Calculated properties

## CH₂CH₂OH* on CH₂CHCH₂-precovered Mo(110), 2.7 CH₂CHCH₂ nm⁻², in-plane cell area 1.12 nm²
r²SCAN+rVV10//rev-vdW-DF2 results
remark: the same calculation in rev-vdW-DF2 missed its lab check on clean surfaces
formation energy relative to CH₄(g), H₂O(g) and H₂(g): 1.37 eV
coverage-induced change in adsorption energy from the clean surface (positive if weaker): 0.46 eV